| compound | symmetry | case | theory | remark | result |
|---|---|---|---|---|---|
| InSeCl | No. 59 | - | r2SCAN50 | - | theoretical E$_{g}$ 4.11 eV |
| Cu$_{2}$HPO$_{4}$ | No. 1 | - | GGA-PBEsol | doubtful | orientationally averaged effective hole mass (harmonic average) 3.004 m0 |
| Co$_{4}$P$_{4}$Se$_{3}$S | No. 146 | - | SCAN0 | - | theoretical lowest direct band-gap energy E$_{dir}$ 3.224 eV |
| Ge$_{3}$SSe$_{3}$Te$_{2}$ | No. 156 | -2.4% (0001) biaxial strain | r2SCAN+rVV10 | - | theoretical E$_{g}$ 0.00 eV |
| Zr$_{6}$TiV$_{3}$Ag$_{2}$ | No. 107 | - | r²SCAN | doubtful | unit-cell edge length a 4.737 Å; lattice parameter c 21.23 Å; mass density 6.718 g/cm3; average nearest-neighbor distance ⟨d$_{NN}$⟩ 2.918 Å |
| W$_{5}$Mn$_{3}$ | No. 123 | - | GGA-PBEsol | - | ΔH$_{f}$ 0.15 eV atom⁻¹ |
| Pd$_{4}$AuIn | No. 12 | -0.8% (001) biaxial strain | GGA-PBEsol | - | average volume per atom 15.6 Å3/atom |
| Cd$_{2}$Pb$_{3}$Sn$_{3}$S$_{8}$ | No. 25 | +1% [100] uniaxial strain | HSE | - | theoretical E$_{g}$ 0.19 eV |
| Cu$_{2}$HgGeSe$_{2}$Te$_{2}$ | No. 38 | +2.4% [100] uniaxial strain | r²SCAN | - | unit-cell edge length a 8.707 Å; length of lattice vector b 8.503 Å; lattice parameter c 11.30 Å; mass density 6.461 g/cm3; average nearest-neighbor distance ⟨d$_{NN}$⟩ 2.518 Å; d$_{min}$(Cu–first shell) 2.420 Å |
| YRu$_{4}$Si$_{6}$ | No. 121 | - | HSE12 | - | D(E) averaged from about 0.4 eV below to about 0.4 eV above E$_{F}$ 0.283 states/eV per atom |
| Nb$_{2}$Sn | No. 194 | - | AM05 | doubtful: it includes the strain energy of another functional's geometry | ΔH$_{f}$ -0.08 eV atom⁻¹ |
| MgAg$_{2}$TeSe$_{4}$ | No. 74 | Imma configuration, 62% heteroatomic pairs | HSE | - | D(E) averaged from about 0.4 eV below to about 0.4 eV above E$_{F}$ 0.300 states/eV per atom |
| TaV$_{2}$N$_{3}$ | No. 155 | - | HSE | - | ΔH$_{f}$ -1.29 eV atom⁻¹ |
| Rb$_{3}$NbO$_{4}$ | No. 121 | - | HSE | - | theoretical E$_{g}$ 4.69 eV |
| AuHg$_{4}$ | No. 87 | - | SevenNet-l3i5 (machine-learned potential) | - | ΔH$_{f}$ 0.09 eV atom⁻¹ |
| B2 NiTi | - | P = 16 GPa | GGA-PBEsol | doubtful: two programs disagree under PBEsol | RI at 589 nm 2.129 |
| NiSi2P3 | Cm | - | r²SCAN | - | D(E) averaged from about 0.4 eV below to about 0.4 eV above E$_{F}$ 0.288 states/eV per atom |
| GeH$_{3}$Cl | No. 36 | +2% (001) biaxial strain | LDA | - | average volume per atom 13.9 Å3/atom |
| HfRh5 | Cmmm | +3% biaxial strain in the (100) plane | PET-OMAD-S (machine-learned potential) | - | average volume per atom 14.8 Å3/atom |
| GdYP2 | R-3m | +2.4% biaxial strain in the (0001) plane | r²SCAN | - | D(E) averaged from about 0.2 eV below to about 0.2 eV above E$_{F}$ 0.075 states/eV per atom; spin polarisation near the Fermi level 32.75 %; highest spin magnetic moment among all atomic sites 6.790 μB |
| Ba$_{2}$SrS$_{3}$ | No. 164 | - | RPA@r2SCAN | - | ΔH$_{f}$ -2.51 eV atom⁻¹ |
| AuAlGeSe$_{4}$ | No. 82 | - | r²SCAN | - | softest optical mode frequency at q = 0 (negative if unstable) 29.03 1/cm |
| MgLa2C2 | I4/mmm | - | GGA-PBEsol | - | D(E) averaged from about 0.2 eV below to about 0.2 eV above E$_{F}$ 0.817 states/eV per atom |
| RbMg4PAs2 | P4/mmm | on the lattice of CsMg4PAs2 | MACE-MPA-0 (machine-learned potential) | - | elastic stiffness coefficient c$_{44}$ 1.90 GPa; VRH Poisson's ratio 0.260 |